* gaseous Pt(PF3)2, name: bis(trifluorophosphine)platinum: G0W0@ωB97X-D3(BJ)//ωB97X-D3(BJ) (remark: not checked against measurements) ionization energy of occupied level 13, counted from the highest, degenerate levels grouped 22.9 eV, ionization energy of occupied level 14, counted from the highest, degenerate levels grouped 38.6 eV, ionization energy of occupied level 15, counted from the highest, degenerate levels grouped 40.1 eV